{"compound": "gas-phase reaction HfI4 + Si(NH2)3 → HfI3 + SiI(NH2)3", "system": "second reactant: a molecular model of a K centre, which is a threefold Si with an unpaired electron; surface modeled: silicon nitride", "method": "PW6B95-D3(BJ)//ωB97X-D3(BJ)", "remark": "not checked against measurements; the saddle lies below the separated products; another of the model's groups binds in the highest saddle, which may lie too low; strong spin-orbit coupling is left out", "activation enthalpy at 298 K (from separated reactants, doublet path) [kJ/mol]": -92.5}
{"compound": "gas-phase abstraction Ru(cymene)(chd) + OH → Ru(cyclo[C(CH(CH3)2)CHCHC(CH2)CHCH])(chd) + H2O", "system": "chd: 1,3-cyclohexadiene, cymene: p-cymene", "method": "r2SCAN-D4//ωB97X-D3(BJ)", "remark": "the same calculation in ωB97M-V missed its lab check on activation energies", "activation enthalpy at 298 K (from separated reactants, doublet path) [kJ/mol]": -88.9}
{"compound": "gas-phase reaction Zr(N(CH3)2)3Cp → Zr(CH3NCH2)(N(CH3)2)Cp + HN(CH3)2", "method": "r2SCAN-D4//PBE0-D3(BJ)", "remark": "the same calculation in ωB97M-V missed its lab check on main-group barriers; the saddle lies below the separated products", "activation enthalpy at 298 K (one step) [kJ/mol]": 116.7}
{"compound": "gas-phase reaction MoO2Br2 + SiH(NH2)3 → MoH(O)(OSi(NH2)3)Br2", "system": "second reactant: a molecular model of a hydride on nitride; surface modeled: silicon nitride", "method": "PW6B95-D3(BJ)//ωB97X-D3(BJ) (ωB97X-V for some structures)", "remark": "not checked against measurements; another of the model's groups binds in the highest saddle, which may lie too low", "activation enthalpy at 298 K (from separated reactants, singlet path) [kJ/mol]": 6.7}
{"compound": "the gas-phase reaction SeH(iBu) → SeH2 + Me2C=CH2", "method": "ωB97M-V//PBE0-D3(BJ) in PySCF", "remark": "not checked against measurements", "activation enthalpy at 298 K (one step) [kJ/mol]": 273.8}
{"compound": "gas-phase abstraction pathway from MoI4 + H to MoI3 + HI", "method": "r2SCAN-D4//ωB97X-D3(BJ)", "remark": "the same calculation in ωB97M-V missed its lab check on activation energies; a lower saddle may exist", "activation enthalpy at 298 K (from separated reactants, quartet path) [kJ/mol]": -58.5}
{"compound": "gas-phase reaction Ru(chd)(CO)2 + Si(OH)3(Si(OH)3) → Ru(Si(OH)3)2(chd)(CO)2", "system": "second reactant: a molecular model of an oxygen vacancy, which is an Si-Si bond; surface modeled: silica; chd: 1,3-cyclohexadiene", "method": "ωB97M-V//ωB97X-D3(BJ)", "remark": "not checked against measurements", "activation enthalpy at 298 K (from separated reactants, singlet path) [kJ/mol]": -22.1}
{"compound": "gas-phase reaction WCl4 + SiH4 → WHCl3 + SiH3Cl", "method": "ωB97M-V//PBE0-D3(BJ)", "remark": "not checked against measurements; oxidative addition wasn't searched", "activation enthalpy at 298 K (one step, from separated reactants) [kJ/mol]": 77.1, "Gibbs energy of activation at 298 K and 1 bar (one step, from separated reactants) [kJ/mol]": 117, "Gibbs energy of activation at 500 K and 1 bar (one step, from separated reactants) [kJ/mol]": 144, "Gibbs energy of activation at 700 K and 1 bar (one step, from separated reactants) [kJ/mol]": 170}
{"compound": "gas-phase abstraction Cu(acac)2 + H → Cu(CH3C(O)CHC(CH2)O)(acac) + H2", "system": "acac: acetylacetonate", "method": "r2SCAN-D4//ωB97X-D3(BJ)", "remark": "the same calculation in ωB97M-V missed its lab check on activation energies", "activation enthalpy at 298 K (from separated reactants, triplet path) [kJ/mol]": -2.9}
{"compound": "the gas-phase reaction La(NMe2)3 → LaH(NMe2)2 + MeN=CH2", "method": "ωB97M(2)//PBE0-D3(BJ)", "remark": "not checked against measurements; the saddle lies below the separated products", "activation enthalpy at 298 K (one step) [kJ/mol]": 110.0}
{"compound": "gas-phase reaction TaCl4(NEtMe) → TaHCl4 + MeN=CHMe", "method": "ωB97M-V//PBE0-D3(BJ)", "remark": "not checked against measurements; the saddle lies below the separated products", "activation enthalpy at 298 K (one step) [kJ/mol]": 152.9, "Gibbs energy of activation at 298 K and 1 bar (one step) [kJ/mol]": 157, "Gibbs energy of activation at 500 K and 1 bar (one step) [kJ/mol]": 159, "Gibbs energy of activation at 700 K and 1 bar (one step) [kJ/mol]": 161}
{"compound": "gas-phase reaction Ti(C5Me5)(OtBu)3 → Ti(C5Me5)(OH)(OtBu)2 + Me2C=CH2", "method": "ωB97M(2)//PBE0-D3(BJ)", "remark": "not checked against measurements", "activation enthalpy at 298 K (one step) [kJ/mol]": 226.4}
{"compound": "the gas-phase reaction SiCl3(CH2CH2CH3) + SiF(OH)(OSiH3)2 → SiCl2(CH2CH2CH3)(OSiF(OSiH3)2) + HCl", "system": "second reactant: a molecular model of a silanol beside a fluoride; surface modeled: silica", "method": "ωB97M-V//ωB97X-D3(BJ)", "remark": "not checked against measurements; part of the path wasn't followed, so the barrier may be higher", "activation enthalpy at 298 K (from separated reactants, singlet path) [kJ/mol]": 54.3}
{"compound": "gas-phase reaction Te(NEtMe)2 + H2O → Te(NEtMe)(OH) + HNEtMe", "method": "CCSD(T)//PBE0-D3(BJ)", "remark": "not checked against measurements; the barrier from the reactants' complex may be much higher", "activation enthalpy at 298 K (one step, from separated reactants) [kJ/mol]": 35.8}
{"compound": "gas-phase reaction HfCl4 + Si(CH3)(OSiH3)3 → Hf(CH3)Cl3 + SiCl(OSiH3)3", "system": "second reactant: a molecular model of a methyl; surface modeled: a low-k organosilicate", "method": "PW6B95-D3(BJ)//ωB97X-D3(BJ)", "remark": "not checked against measurements; another of the model's groups binds in the highest saddle, which may lie too low", "activation enthalpy at 298 K (from separated reactants, singlet path) [kJ/mol]": 113.6}
{"compound": "abstraction reaction SiH3N(CH3)2 + CH3 → SiH2N(CH3)2 + CH4 in the gas phase", "method": "r2SCAN-D4//ωB97X-D3(BJ)", "remark": "the same calculation in ωB97M-V missed its lab check on activation energies", "activation enthalpy at 298 K (from separated reactants, doublet path) [kJ/mol]": 17.4}